orthorhombic Al3 In2 P4 Sb1 (Imm2, #44), in the In₂Al₃As₄Sb lattice; DFT (PBEsol); arithmetic mean of the Voigt and Reuss shear moduli 34.56 GPa; Young's modulus E in the Hill approximation 83.10 GPa; isotropic Poisson ratio (VRH) 0.203; polycrystalline longitudinal sound velocity 5.122 km/s; shear sound speed (polycrystalline) 3.128 km/s